| Formula | Symmetry | System | Method | Remark | Result |
|---|---|---|---|---|---|
| rutile TiO$_{2}$ | P4$_{2}$/mnm, no. 136 | neutral Ti vacancy, 24-atom cell | PBEsol | - | mean outward shift of the defect site's first shell of neighbours 0.164 Å; largest shift of a host atom 0.442 Å |
| PbGe7 | P3m1 | neutral Pb vacancy, 32-atom cell, Pb-rich | PBEsol | - | formation energy 0.5 eV |
| GeSi$_{2}$N$_{4}$ | P2$_{1}$/m, no. 11 | (010) surface, 5.9 Å film | LDA | - | ionization potential 6.6 eV |
| ordered Si$_{0.5}$Ge$_{2.5}$N$_{4}$ | I$\bar{4}$, no. 82 | neutral antisite Si on the Ge sublattice (site 2 of 2), 28-atom cell, from the pure elements | r2SCAN | doubtful: it includes the strain energy of another functional's geometry | formation energy -2.6 eV |
| In$_{4}$Al$_{3}$GaAs$_{4}$Sb$_{4}$ | R3m, no. 160 | - | PBE | - | energy of mixing from InGaAsSb and InAlAsSb in the R3m structure 0.579 meV/atom |
| MnFe$_{2}$Pd$_{3}$Ni$_{6}$ | Pm, no. 6 | neutral antisite Fe on the Pd sublattice (next to 2 Fe, 2 Mn, 6 Ni and 2 Pd), 24-atom cell, from the pure elements | PBEsol | - | formation energy 0.4 eV |
| A15 Nb$_{3}$Pb | - | Sb-for-Pb substitution, 1 in 8 | r2SCAN | - | substitution energy -1.5 eV |
| ZnSiN$_{2}$ | R3m, no. 160 | S-for-N substitution (next to 1 Si), 1 in 14 | PW91 | doubtful: it includes the strain energy of another functional's geometry | substitution energy 2.0 eV |